Computed values

Within phonons at Γ and the response to a field (r2SCAN+rVV10), Sr$_{3}$CeS$_{7}$ [Imm2, No. 44] is found to have an ε$_{s}$ (AMSET input) of 13.1 and an effective polar-mode energy E$_{po}$ of 31 meV. Within phonons at Γ and the response to a field (r2SCAN+rVV10), tetragonal Li₂SrSiTe₄ [#121] is found to have an ε$_{s}$ (AMSET input) of 10.4 and an effective polar-mode energy E$_{po}$ of 22 meV. cadmium thiogallate (CdGa$_{2}$S$_{4}$) was studied in phonons at Γ and the response to a field (r2SCAN), where its ε$_{s}$ (AMSET input) equals 8.7 and its effective polar-mode energy E$_{po}$ equals 34 meV. YZrO$_{3}$ [C2, No. 5] was studied in phonons at Γ and the response to a field (r2SCAN), where its ε$_{s}$ (AMSET input) equals 23.2 and its effective polar-mode energy E$_{po}$ equals 59 meV. Ag$_{2}$BeGeO$_{4}$ [Pc, No. 7] (temperature: 300, bands: hse06, carriers: holes, doping: 19) was studied in phonons at Γ and the response to a field (r2SCAN), where its ε$_{s}$ (AMSET input) equals 10.0 and its effective polar-mode energy E$_{po}$ equals 45 meV. BiRuTe [P2$_{1}$/c, No. 14] (temperature: 600, bands: hse06, carriers: electrons, doping: 19) was studied in phonons at Γ and the response to a field (r2SCAN), where its ε$_{s}$ (AMSET input) equals 37.3 and its effective polar-mode energy E$_{po}$ equals 25 meV. In4Se3 [Pnnm] (temperature: 300, bands: hse06, carriers: holes, doping: 19) was studied in phonons at Γ and the response to a field (r2SCAN+rVV10), where its ε$_{s}$ (AMSET input) equals 27.3 and its effective polar-mode energy E$_{po}$ equals 15 meV. indium sulfide (In$_{2}$S$_{3}$) [R$\bar{3}$c, No. 167] (temperature: 300, bands: hse06, carriers: holes, doping: 19) was studied in phonons at Γ and the response to a field (r2SCAN), where its ε$_{s}$ (AMSET input) equals 18.8 and its effective polar-mode energy E$_{po}$ equals 35 meV. Within phonons at Γ and the response to a field (r2SCAN+rVV10), SrLa$_{2}$Se$_{4}$ [I$\bar{4}$2d, No. 122] (temperature: 600, carriers: electrons, doping: 19) is found to have an ε$_{s}$ (AMSET input) of 18.7 and an effective polar-mode energy E$_{po}$ of 24 meV. Within phonons at Γ and the response to a field (r2SCAN), CuCdAlS3 [Cm] is found to have an ε$_{s}$ (AMSET input) of 8.9 and an effective polar-mode energy E$_{po}$ of 36 meV. rhombohedral perovskite BiAlO$_{3}$ was studied in phonons at Γ and the response to a field (r2SCAN), where its ε$_{s}$ (AMSET input) equals 47.5 and its effective polar-mode energy E$_{po}$ equals 59 meV. Within phonons at Γ and the response to a field (r2SCAN), Zn$_{2}$TeS [I$\bar{4}$2d, No. 122] (temperature: 300, bands: hse06, carriers: electrons, doping: 19) is found to have an ε$_{s}$ (AMSET input) of 10.0 and an effective polar-mode energy E$_{po}$ of 33 meV. Within phonons at Γ and the response to a field (r2SCAN+rVV10), wurtzite-derived Mg2SbN3 [Cmc21] is found to have an ε$_{s}$ (AMSET input) of 8.8 and an effective polar-mode energy E$_{po}$ of 84 meV. Zn$_{4}$SeS$_{3}$ [R3m, No. 160] was studied in phonons at Γ and the response to a field (r2SCAN), where its ε$_{s}$ (AMSET input) equals 8.8 and its effective polar-mode energy E$_{po}$ equals 39 meV. LuAgSe$_{2}$ [P2$_{1}$2$_{1}$2$_{1}$, No. 19] was studied in phonons at Γ and the response to a field (r2SCAN), where its ε$_{s}$ (AMSET input) equals 16.3 and its effective polar-mode energy E$_{po}$ equals 23 meV. Within phonons at Γ and the response to a field (r2SCAN+U), SrCu$_{2}$O$_{2}$ [I4$_{1}$/amd, No. 141] is found to have an ε$_{s}$ (AMSET input) of 12.6 and an effective polar-mode energy E$_{po}$ of 31 meV. barium tritelluride (BaTe$_{3}$) [P$\bar{4}$2$_{1}$m, No. 113] was studied in phonons at Γ and the response to a field (r2SCAN+rVV10), where its ε$_{s}$ (AMSET input) equals 21.4 and its effective polar-mode energy E$_{po}$ equals 13 meV. Within phonons at Γ and the response to a field (r2SCAN), calcite-type gallium borate is found to have an ε$_{s}$ (AMSET input) of 9.9 and an effective polar-mode energy E$_{po}$ of 74 meV. Within phonons at Γ and the response to a field (r2SCAN+rVV10), antiperovskite Ca$_{3}$SbN is found to have an ε$_{s}$ (AMSET input) of 22.3 and an effective polar-mode energy E$_{po}$ of 38 meV. Within phonons at Γ and the response to a field (r2SCAN), SrZn$_{2}$N$_{2}$ [P$\bar{3}$m1, No. 164] is found to have an ε$_{s}$ (AMSET input) of 20.5 and an effective polar-mode energy E$_{po}$ of 61 meV. Within phonons at Γ and the response to a field (r2SCAN), Sc$_{3}$InSe$_{6}$ [R3, No. 146] is found to have an ε$_{s}$ (AMSET input) of 23.5 and an effective polar-mode energy E$_{po}$ of 31 meV. CaC2-type barium peroxide was studied in phonons at Γ and the response to a field (r2SCAN), where its ε$_{s}$ (AMSET input) equals 14.0 and its effective polar-mode energy E$_{po}$ equals 43 meV. CuCd2AlS4 [I-4] was studied in phonons at Γ and the response to a field (r2SCAN), where its ε$_{s}$ (AMSET input) equals 8.9 and its effective polar-mode energy E$_{po}$ equals 35 meV. Within phonons at Γ and the response to a field (r2SCAN), Lu$_{2}$UO$_{6}$ [P321, No. 150] (temperature: 900, bands: hse06, carriers: electrons, doping: 19) is found to have an ε$_{s}$ (AMSET input) of 14.0 and an effective polar-mode energy E$_{po}$ of 60 meV.